{"formula": "Tl2CdZnF6", "sg": "P4/mmm, tetragonal", "case": "+2.4% biaxial strain in the (001) plane", "xc": "r²SCAN+SOC", "atomic volume [A^3/atom]": 16}
{"formula": "Ge5Si2C", "sg": "P3m1, trigonal", "case": "+1.5% uniaxial strain along [11-20], other dimensions held", "xc": "SevenNet-0 (machine-learned potential)", "remark": "without LO-TO splitting", "maximum zone-center phonon frequency (no LO-TO splitting) [cm-1]": 669}
{"formula": "KCd2BO3BrCl", "sg": "R3, rhombohedral", "xc": "DFT (r2SCAN)", "hole effective mass (harmonic mean over directions) [mₑ]": 2.214}
{"formula": "cadmium gallium oxide (CdGa2O4)", "sg": "Fd-3m, cubic", "case": "on the lattice of ZnGa2O4", "xc": "DFT (r2SCAN)", "mean nearest-neighbour distance [Å]": 1.963, "average of the 4 shortest interatomic distances from the Cd site [Å]": 2.053}
{"formula": "MgSc2Pd3", "sg": "P4/mmm, tetragonal", "xc": "DFT (r2SCAN)", "remark": "without LO-TO splitting", "maximum zone-center phonon frequency (no LO-TO splitting) [cm-1]": 280}
{"formula": "In2Al2AsSb3", "sg": "P3m1", "xc": "hybrid DFT (HSE06)", "remark": "doubtful: it includes the strain energy of another functional's geometry", "ΔH_f [eV per atom]": -0.3}
{"formula": "Mo3Ir2Cu3", "sg": "Amm2, orthorhombic", "xc": "AM05", "electronic DOS in a window of about ±0.2 eV centered on the Fermi energy [states/eV per atom]": 1.010}
{"formula": "AlNbO4", "sg": "I41md", "xc": "AM05", "elastic tensor component C13 [GPa]": 146.2, "elastic tensor component C33 [GPa]": 437.5, "elastic tensor component C44 [GPa]": 98.12, "Poisson's ratio (Hill)": 0.293, "longitudinal wave speed c_L in a polycrystal [km s⁻¹]": 8.468, "transverse sound velocity v_t of the polycrystalline aggregate [km s⁻¹]": 4.586}
{"formula": "D019 WCo3", "sg": "P63/mmc", "case": "-1% biaxial strain in the (0001) plane", "xc": "DFT (PBEsol)", "wavenumber of the lowest-lying optical phonon at the Brillouin zone centre (negative if imaginary) [cm-1]": 115.8}
{"formula": "HfRuIrAl", "sg": "F-43m", "xc": "DFT (PBEsol)", "G_Hill [GPa]": 124.9, "aggregate Young's modulus Y (VRH) [GPa]": 318.2, "elastic tensor component C11 [GPa]": 405.9, "elastic tensor component C12 [GPa]": 148.6, "elastic tensor component C44 [GPa]": 122.5, "Poisson's ratio (Hill)": 0.274}
{"formula": "Rb3Ag3Sb2", "sg": "R-3m, rhombohedral", "xc": "DFT (r2SCAN)", "CBM effective mass [mₑ]": 0.34}
{"formula": "Ga3AlP3As", "sg": "R3m, rhombohedral", "xc": "DFT (PBEsol)", "remark": "without LO-TO splitting", "maximum zone-center phonon frequency (no LO-TO splitting) [cm-1]": 439}
{"formula": "Sr5CaAs4P2", "sg": "Amm2, orthorhombic", "xc": "DFT (r2SCAN)", "average bond length from Sr to its 6 closest atoms [Å]": 3.153}
{"formula": "YGaI4", "sg": "C2/m", "xc": "r²SCAN+rVV10", "atomic volume [A^3/atom]": 40}
{"formula": "aluminium arsenide (AlAs)", "case": "+0.75% biaxial strain in the (001) plane", "xc": "DFT (PBEsol)", "strain-induced change in total energy [meV/atom]": 0.818, "mean in-plane stress σ_∥ (positive = tensile) [GPa]": 0.785}
{"formula": "LaHTeSe", "sg": "Pm, monoclinic", "xc": "MACE-MPA-0 (machine-learned potential)", "atomic volume [A^3/atom]": 28}
{"formula": "LaRu2SiAs", "sg": "I4mm, tetragonal", "case": "at 6 GPa", "xc": "r²SCAN+SOC", "electronic DOS in a window of about ±0.2 eV centered on the Fermi energy [states/eV per atom]": 0.410}
{"formula": "Mg4MnSe2Te3", "sg": "Imm2, orthorhombic", "xc": "hybrid DFT (HSE06)", "remark": "not the ground state", "atomic volume [A^3/atom]": 30}
{"formula": "Mg2AgGaSe4", "sg": "I-42m, tetragonal", "case": "+2.25% shear strain between [100] and [001]", "xc": "DFT (PBEsol)", "static dielectric constant": 9}
{"formula": "Na3LuO3", "sg": "Pm-3m", "xc": "PET-OMAD-S (machine-learned potential)", "wavenumber of the lowest-lying optical phonon at the Brillouin zone centre (negative if imaginary) [cm-1]": 132.5, "average lattice thermal conductivity at 300 K [W m-1 K-1]": 8.583, "mean κ_lat of the monoisotopic crystal at T = 300 K [W m-1 K-1]": 8.588}
{"formula": "Au4Ca4Bi3Sb", "sg": "P-43m", "xc": "vdW-DF-cx", "atomic volume [A^3/atom]": 27}
{"formula": "ordered MoS1.25Se0.75", "sg": "Pm, monoclinic", "xc": "rVV10", "theoretical density [g/cm³]": 5.431, "mean nearest-neighbour distance [Å]": 2.472, "lattice parameter a [Å]": 5.953, "b lattice parameter [Å]": 3.267, "c lattice constant [Å]": 12.28, "conventional-cell β [deg]": 90.39}
{"formula": "Zn2HgSbI3", "sg": "Pm", "xc": "DFT (r2SCAN)", "average of the 4 shortest interatomic distances from the Sb site [Å]": 2.620}
{"formula": "InAl3PSb3", "sg": "R3m", "case": "-3% uniaxial strain along [11-20]", "xc": "DD-r²SCANH+SOC", "calculated direct gap E_g,dir [eV]": 0.879}